Simulation summary

Calculations on intermetallic Mo4Pt3Rh (space group Cmm2) with PET-OMat-S (machine-learned potential) yield a volume of 15 Å³/atom.